Simulation summary

* YNiRu2Ga4 [R-3m]: r²SCAN width of hyperbolic range 0.00 eV, mean interband ε2 from 800 to 2500 nm 33
* tetragonal GdGe2Pt2 [P4/nmm, #129]: r²SCAN net moment 0.00 μB/atom
* monoclinic CoNiZr3 [C2/m, #12]: r²SCAN plasma frequency 2.70 eV, rms Fermi velocity 2.48 ×10⁵ m/s, resistivity times mean free path 17.7 ×10⁻¹⁶ Ω m², lowest plasma frequency 2.47 eV, highest plasma frequency 2.90 eV, resistivity times mean free path along best axis 16.0 ×10⁻¹⁶ Ω m²
* AcRuIrGe2 [I-4m2]: r²SCAN unscreened plasma energy of free electrons 3.85 eV, least unscreened plasma energy over polarisations 2.99 eV, lowest plasmon 14.24 eV, sunlight absorbed by an opaque piece 51 %, daylight through a 10 nm film 29 %, width of hyperbolic range 0.17 eV